Cd3Hg2S4Se [I-4m2] by Stillinger-Weber (force field) => mean atomic volume 25.5 A^3/atom
Sr2OTe [#63] by r2SCAN => mean atomic volume 28.5 A^3/atom
Nb2W4PtAl [#6] by BEEF-vdW => mean atomic volume 16.4 A^3/atom
Sc12Ir2TeSe3 [#174] by r2SCAN => mean atomic volume 20.7 A^3/atom